We ran MS-PBEl on ScMoN2 (Pmm2) (on the lattice of VMoN2) and found that its DOS near E_F (about ±0.2 eV) is 0.599 states/eV per atom and its average Fermi velocity is 2.558 10⁵ m/s.
When La₂Ir₄GeSi₃ (#115) is calculated with LAK (remark: doubtful), the DOS near E_F (about ±0.2 eV) is 0.520 states/eV per atom.
We ran DFT-LDA on orthorhombic SrCuO₂ (applied [001]–[100] shear of +3.38%) and found that its DOS near E_F (about ±0.2 eV) is 0.170 states/eV per atom.
We ran r2SCAN meta-GGA on PbHgZnTe₃ (#107) and found that its DOS near E_F (about ±0.2 eV) is 0.482 states/eV per atom.
We ran vdW-DF3-opt2 on ordered Mo₁.₅W₁.₅Si (#155) (ε_biax = -1% in the (0001) plane) (remark: doubtful) and found that its DOS near E_F (about ±0.2 eV) is 0.454 states/eV per atom.
When LaRh2P (Cmmm) is calculated with MS0, the DOS near E_F (about ±0.2 eV) is 0.410 states/eV per atom.
When IrSn4 (Ccce) (+2% uniaxial strain along [001]) is calculated with OFR2 (remark: doubtful), the DOS near E_F (about ±0.2 eV) is 0.422 states/eV per atom.
We ran r2SCAN meta-GGA on Ti₂Co (#140) and found that its DOS near E_F (about ±0.2 eV) is 1.121 states/eV per atom.
We ran rMS-RPBEl on Au3Cu (I4/mmm) and found that its DOS near E_F (about ±0.2 eV) is 0.266 states/eV per atom, its average Fermi velocity is 11.45 10⁵ m/s and its energy per atom referenced to the Pm3̄m structure is 7.05 meV/atom.
When RuPd₃Co₂Si₃ (#38) is calculated with BEEF-vdW, the DOS near E_F (about ±0.2 eV) is 0.808 states/eV per atom, the spin polarisation of the electronic states near the Fermi level is -42.46 % and the largest on-site spin moment is 0.973 μB.
When 1T-tantalum(IV) sulfide (#164) (uniaxial strain ε = -1% along [112̄0]) is calculated with OFR2, the DOS near E_F (about ±0.2 eV) is 0.511 states/eV per atom and the average Fermi velocity is 5.180 10⁵ m/s.
We ran SG4 on HfTa3C3Si (R3m) and found that its DOS near E_F (about ±0.2 eV) is 0.474 states/eV per atom.
We ran r2SCAN meta-GGA on Sr2SnBi2 (Immm) and found that its DOS near E_F (about ±0.2 eV) is 0.389 states/eV per atom.
When ordered Zr₁.₅Ti₁.₅Ir (#155) is calculated with OFR2, the DOS near E_F (about ±0.2 eV) is 1.232 states/eV per atom.
We ran r2SCAN meta-GGA on CuNb (#221) (cell parameters taken from CuZr) and found that its DOS near E_F (about ±0.2 eV) is 0.673 states/eV per atom and its average Fermi velocity is 3.362 10⁵ m/s.
When VNb₂Cr₂N₅ (#44) is calculated with HSE06 hybrid DFT, the DOS near E_F (about ±0.2 eV) is 0.252 states/eV per atom, the spin polarisation of the electronic states near the Fermi level is -36.66 % and the largest on-site spin moment is 2.457 μB.